Calculated properties

Task: estimate the r2SCAN result for normal spinel Al₂MgO₄.
Answer: Fröhlich coupling constant αh 7.2 and Fröhlich coupling constant αe 1.6

Q: What does r2SCAN give for Mo₃WSe₈ in P6̄m2?
A: The Fröhlich coupling constant αh is 0.035 and the Fröhlich coupling constant αe is 0.024.

Q: What does r2SCAN give for MgCdSi2As4 in I-4?
A: The Fröhlich coupling constant αh is 0.22 and the Fröhlich coupling constant αe is 0.19.

Q: What does r2SCAN give for YSc3O6 in P21/m?
A: The Fröhlich coupling constant αh is 2.8 and the Fröhlich coupling constant αe is 2.3.

Q: What does r2SCAN give for post-titanite CaGe₂O₅?
A: The Fröhlich coupling constant αh is 6.3 and the Fröhlich coupling constant αe is 1.3.

Task: estimate the r2SCAN result for Zn₇MgSe₈ in F4̄3m.
Answer: Fröhlich coupling constant αh 0.95 and Fröhlich coupling constant αe 0.41

Task: estimate the r2SCAN result for BaYCuS3 in Cmcm.
Answer: Fröhlich coupling constant αh 2.0 and Fröhlich coupling constant αe 1.6

Task: estimate the r2SCAN result for ZnCd₃S₄ in P4̄3m.
Answer: Fröhlich coupling constant αh 1.3 and Fröhlich coupling constant αe 0.56

Task: estimate the r2SCAN result for cubic SrF₂.
Answer: Fröhlich coupling constant αh 9.5 and Fröhlich coupling constant αe 3.8

Task: estimate the r2SCAN result for Sc₂CaSe₄ in P2/m.
Answer: Fröhlich coupling constant αh 1.1 and Fröhlich coupling constant αe 1.2

Q: What does r2SCAN give for rock-salt CaO?
A: The Fröhlich coupling constant αh is 3.5 and the Fröhlich coupling constant αe is 2.3.

Task: estimate the r2SCAN result for Al₃InP₄ in P4̄3m.
Answer: Fröhlich coupling constant αh 0.43 and Fröhlich coupling constant αe 0.33

Task: estimate the r2SCAN result for Al₃GaN₄ in Pmn2₁.
Answer: Fröhlich coupling constant αh 1.4 and Fröhlich coupling constant αe 0.66

Q: What does r2SCAN give for Hg₂NaO₂I in P6₂22?
A: The Fröhlich coupling constant αh is 4.0 and the Fröhlich coupling constant αe is 1.9.

Task: estimate the r2SCAN result for Zr3GeO8 in I-42m.
Answer: Fröhlich coupling constant αh 3.5 and Fröhlich coupling constant αe 2.8

Task: estimate the r2SCAN result for Tl2SiSe3 in P-1.
Answer: Fröhlich coupling constant αh 2.4 and Fröhlich coupling constant αe 1.9

Q: What does r2SCAN give for Ag2InAlTe4 in I-4?
A: The Fröhlich coupling constant αh is 0.39 and the Fröhlich coupling constant αe is 0.20.

Task: estimate the r2SCAN result for Zn₂TeSe in P4̄m2.
Answer: Fröhlich coupling constant αh 0.58 and Fröhlich coupling constant αe 0.31

Q: What does r2SCAN give for PdFr₂Cl₆ in Fm3̄m?
A: The Fröhlich coupling constant αh is 6.2 and the Fröhlich coupling constant αe is 3.3.

Task: estimate the r2SCAN result for Cd₇MgTe₈ in F4̄3m.
Answer: Fröhlich coupling constant αh 0.80 and Fröhlich coupling constant αe 0.34

Task: estimate the r2SCAN result for 2H-CuScO2 in P63/mmc.
Answer: Fröhlich coupling constant αh 3.4 and Fröhlich coupling constant αe 1.4

Task: estimate the r2SCAN result for alpha-Mg₂C₃.
Answer: Fröhlich coupling constant αh 1.8 and Fröhlich coupling constant αe 1.1

Q: What does r2SCAN give for zinc-blende AlSb?
A: The Fröhlich coupling constant αh is 0.13 and the Fröhlich coupling constant αe is 0.12.

Q: What does r2SCAN give for BeGeAsP in I2₁2₁2₁?
A: The Fröhlich coupling constant αh is 0.10 and the Fröhlich coupling constant αe is 0.11.

Task: estimate the r2SCAN result for AgZn2AlS4 in I-42m.
Answer: Fröhlich coupling constant αh 1.3 and Fröhlich coupling constant αe 0.55

Task: estimate the r2SCAN result for Cu₂BaO₂ in I4₁/amd.
Answer: Fröhlich coupling constant αh 3.6 and Fröhlich coupling constant αe 1.7

Q: What does r2SCAN give for GaAlN2 in P3m1?
A: The Fröhlich coupling constant αh is 1.4 and the Fröhlich coupling constant αe is 0.56.

Q: What does r2SCAN give for MgB₉N in R3̄m?
A: The Fröhlich coupling constant αh is 1.9 and the Fröhlich coupling constant αe is 1.1.

Q: What does r2SCAN give for alpha-GeSe?
A: The Fröhlich coupling constant αh is 0.67 and the Fröhlich coupling constant αe is 0.40.

Task: estimate the r2SCAN result for Zn₃HgSe₄ in Pmn2₁.
Answer: Fröhlich coupling constant αh 0.94 and Fröhlich coupling constant αe 0.40

Task: estimate the r2SCAN result for ErNaS₂ in R3̄m.
Answer: Fröhlich coupling constant αh 2.3 and Fröhlich coupling constant αe 1.9

Q: What does r2SCAN give for Hf₃CeO₈ in P1̄?
A: The Fröhlich coupling constant αh is 4.1.